Computed values

* Al at the coincidence interface of Rh(111) with Ti-terminated TiN(111), one solute atom per 1.00 nm², matched at 16:13 surface cells, rotated by 13.9°, TiN strained by -0.4% and -0.4%: RPBE (remark: not checked against measurements; an idealized interface, with no sites tried inside the TiN) E$_{seg}$ at the most favorable segregation site, relative to a substitutional site in bulk Rh (negative if bound) 0.00 eV
* the gas-phase reaction Zr(OEt)4 + NH3 → Zr(NH2)(OEt)3 + EtOH: ωB97M-V//PBE0-D3(BJ) (remark: not checked against measurements; the saddle lies below the separated products; the barrier from the reactants' complex may be much higher) ΔH‡ (298 K), one step, relative to separated reactants 35.7 kJ mol⁻¹, ΔG‡ (298 K, 1 bar), one step, relative to separated reactants 83 kJ mol⁻¹, ΔG‡ (500 K, 1 bar), one step, relative to separated reactants 115 kJ mol⁻¹, ΔG‡ (700 K, 1 bar), one step, relative to separated reactants 146 kJ mol⁻¹
* the gas-phase dissociative electron attachment e⁻ + MgCl(OiPr) → Mg(OiPr) + Cl⁻: CCSD(T)//ωB97X-D3(BJ) (remark: not checked against measurements) thermochemical threshold E$_{th}$(0 K) 1.27 eV
* (31-43) twin boundary in MoP of WC structure type: RPBE (remark: not checked against measurements) W$_{sep}$ (work of separation) 2.31 J m⁻²
* amorphous Si3N4 with 4.3 NH2 and 4.3 NH per nm², carrying the product of Mo(CO)6 → Mo(CO)5* + CO, H2 adsorbed, 1.16 nm² cell: r2SCAN+rVV10 (remark: not checked against measurements; one patch of a glass that a learned potential made; the slab has a lower form) adsorption energy of the intact molecule, negative when bound -0.10 eV
* the gas-phase reaction Al(C2H5)2Cp → Al(C2H5)2 + Cp: a collision-limit estimate on r2SCAN-D4//PBE0-D3(BJ) with Lindemann falloff (remark: not checked against measurements) log10 of the upper-bound first-order rate constant (s⁻¹) at 300 °C under 100 Pa of N$_2$ -9.2
* Cl atom transfer from adsorbed AlH$_2$Cl to the Al-terminated Al$_3$Ta(110) surface, leaving AlH$_2$*: optB88-vdW//rev-vdW-DF2 (remark: this method puts whole depositions too far uphill) reaction energy with each species adsorbed separately 0.55 eV
* Ti$_3$B$_4$ [Immm], r²SCAN geometry, a < b < c setting: LAK + Boltzmann transport with a constant mean free path (remark: the same calculation in r2SCAN missed its lab check; so anisotropic that a polycrystal's value can lie far from the mean) apparent charge-carrier density from the modulus of the mean Hall constant at 295 K 4.53 ×10²² cm⁻³, ratio of Hall mobility to mean free path (in nm) at 295 K 0.969 cm²/Vs
* m-HfO$_2$, point defect Cd$_\text{Hf}$, in the q = -2 charge state: r²SCAN mean Bader charge per atom for 2 Hf atoms lying 3.5 Å from the defect center 2.63 e, Bader atomic charge at a single O site (distance to defect centre: 3.6 Å) -1.29 e, Bader atomic charge at a single Hf site (distance to defect centre: 3.9 Å) 2.62 e
* a-SiO$_2$ (4.1 OH/nm²), C atom (in a molecule with no bond to the surface; bonded to 3 H and N; one of 2 alike) of intact adsorbed SiMe3(NMe2), adsorbed at an areal density of 0.69/nm²: r2SCAN on r2SCAN+rVV10 geometries (remark: one small patch, and a learned potential made the glass; the surface is metastable, as it has a lower form) Bader atomic charge q(C) in the electronic ground state 0.37 e, Q$_{Bader}$ of C (final state, incl. core-hole charge) -0.78 e, gain in QTAIM electron population of the adsorbate due to the core hole (exaggerates the charge transfer) 0.06
* isolated system of one neutral beryllium atom and one neutral gold atom, head-on impact, CM-frame energies, lowest electronic state obtained: scalar-relativistic PBE0 (remark: not checked against measurements) minimum internuclear distance at a collision energy of 1 eV 1.531 Å, minimum internuclear distance at a collision energy of 3 eV 1.443 Å, minimum internuclear distance at a collision energy of 10 eV 1.271 Å, minimum internuclear distance at a collision energy of 30 eV 1.060 Å, minimum internuclear distance at a collision energy of 100 eV 0.817 Å, minimum internuclear distance at a collision energy of 300 eV 0.597 Å
* HfO$_2$ (polar orthorhombic Pca2₁) doped with Gd on 12.5% of the cation sublattice and charge-balanced by vacancies on 3.12% of O sites, zero pressure, one Hf$_{28}$Gd$_4$O$_{62}$ SQS: r²SCAN (remark: not checked against measurements) lattice parameter a 5.274 Å, b lattice parameter 5.077 Å, c-axis length 5.133 Å
* alpha-quartz GeO$_2$ [P3$_1$21], point defect H$_\text{i}$, charge 0, spin 1/2, about C1 symmetry, nucleus: O with 2 Ge at 1.74 to 1.76 Å, 3.17 Å from the atom with the most spin: HSE06 (remark: this charge is never the stable one) isotropic ¹⁷O hyperfine constant A$_{iso}$ -20.5 MHz, electron–nuclear dipolar coupling constant T for ¹⁷O (A∥ = A$_{iso}$ + 2T) -1.04 MHz, quadrupolar coupling constant χ of oxygen-17 -7.74 MHz, quadrupole asymmetry parameter 0.58, ∫(ρ↑ − ρ↓) dV over the atom's Voronoi cell 0.022 electrons, local s-channel spin population (PAW-sphere projection) 0.002 electrons
* InP [F-43m], in compression along [110], other stresses relaxed: r²SCAN (remark: past the first instability in r2SCAN) minimum phonon frequency over q-points commensurate with a small supercell at a compressive strain of 14% (excluding acoustic modes at Γ, imaginary given as negative) 1.12 THz, minimum phonon frequency over q-points commensurate with a small supercell at a compressive strain of 16% (excluding acoustic modes at Γ, imaginary given as negative) 0.69 THz, minimum phonon frequency over q-points commensurate with a small supercell at a compressive strain of 18% (excluding acoustic modes at Γ, imaginary given as negative) -1.07 THz
* NiLuB$_4$ [Pbam], c < a < b setting: r²SCAN lattice parameter a 5.837 Å, b lattice parameter 11.321 Å, unit cell dimension c 3.337 Å
* O diffusion in bulk fcc Al: RPBE (remark: the same calculation in r2SCAN missed its lab check) excess energy of O on a substitutional site over the most favorable O configuration there 0.50 eV, ΔE(O_i) relative to the most stable O state there 0.00 eV
* one W atom on a free-standing GaSe monolayer missing one Se atom from its upper face: HSE06+rVV10 on r2SCAN+rVV10 geometries (remark: not checked against measurements; a trap on the path costs more to leave; assumes that the spin changes freely; leaving the opening costs more) crossing barrier from the upper face to the lower face, with the landed adatom as initial state 2.50 eV, through-layer migration barrier for an atom landing on the lower face, relative to its landing site 3.65 eV
* reaction Al(iPr-amd)(CH3)2* → Al(iPr-amd)(CH3)* + CH3* on Al/Ni-terminated NiAl(110), iPr-amd: N,N'-diisopropylacetamidinate: RPBE//rev-vdW-DF2 transition-state energy relative to the gas-phase reactant 1.33 eV
* gaseous AlF(OH)2, name: fluorodihydroxoaluminium: ωB97M-V//ωB97X-D3(BJ) contribution of oxygen 2p atomic orbitals to the molecular orbital that loses an electron on vertical ionization 99 %, hole-orbital RMS radius (vertical ionisation) 1.7 Å
* the gas-phase reaction Ru(dmbd)(CO)2 + Si(NH2)(OSiH3)3 → RuH(NHSi(OSiH3)3)(dmbd)(CO)2, second reactant: a molecular model of an amino group on oxide; surface modeled: silicon oxynitride; dmbd: 2,3-dimethylbutadiene: ωB97X-D3(BJ) separation in the product of the hydrogen and nitrogen atoms whose bond was cleaved 2.49 Å, Mayer bond order between the formerly bonded H and N atoms in the product 0.00, newly formed Ru–H bond distance in the product 1.59 Å, Mayer bond order of the product's new ruthenium–hydrogen bond 0.84, newly formed Ru–N bond distance in the product 2.09 Å, Mayer bond order of the product's new ruthenium–nitrogen bond 0.65
* adsorbate-free Si(001)-(2×1) with one Sn atom immediately below the reaction site, reaction AsH3(g) → AsH2* + H* (dissociative adsorption) at the two atoms of one dimer (bare Si and bare Si), slab model with a 2.36 nm² lateral cell: transition-state theory on rev-vdW-DF2//r2SCAN+rVV10 (remark: r2SCAN+rVV10 missed its lab check on barriers) log rate (base 10, s⁻¹ per free site) with the gas at 1 Torr as the initial state, at 400 °C 3.8, log rate (base 10, s⁻¹ per free site) with the gas at 1 Torr as the initial state, at 600 °C 3.5, log rate (base 10, s⁻¹ per free site) with the gas at 1 Torr as the initial state, at 800 °C 3.4, log rate (base 10, s⁻¹ per free site) with the gas at 1 Torr as the initial state, at 1000 °C 3.3
* splitting of Si(CH$_3$)$_3$–OSiH$_3$ (a cluster mimicking low-k organosilica) at the Si–O bond by H$_3$PO$_4$ and H$_3$O⁺ acting together in water, 3 extra explicit H2O, [preassociated etchant] = 1 M, direct route, no adduct: LC-ωPBE-D3(BJ)/SMD//B3LYP-D4 (remark: this method missed its lab check) free energy of the pre-reaction complex with respect to the isolated reactants at 25 °C 19.6 kJ mol⁻¹, ΔG‡ relative to separated reactants (Si-O forming, Si-O breaking, 2 H transfers, 25 °C) 85.1 kJ mol⁻¹, relative Gibbs energy of the post-reaction complex (25 °C, separated reactants as zero) 15.1 kJ mol⁻¹
* gas-phase reaction GeH4 + NH3 → GeH3(NH2) + H2: PBE0-D3(BJ) (remark: not checked against measurements; the barrier from the reactants' complex may be much higher) ΔH‡ (298 K), one step, relative to separated reactants 197.5 kJ mol⁻¹, activation entropy ΔS‡ at 298 K and 1 bar, elementary step, referenced to the isolated reactants -125 J/(mol K)
* Ge(100)-(2×1), OH + H on every dimer, non-alternating (all OH on the same side of the dimer row), reaction O-H* + SiH3(NiPr2) → O-SiH3* + HNiPr2 (first ligand exchange), slab model with a 1.28 nm² lateral cell: RPBE//r2SCAN+rVV10 (remark: r2SCAN+rVV10 missed its lab check on barriers; a higher saddle may lie on the way; the by-product is still bonded) reverse barrier from the adsorbed products 0.38 eV